trirutile FeNiLiF₆ (P4₂nm) by r2SCAN+U -> formation energy from the elements -2.66 eV/atom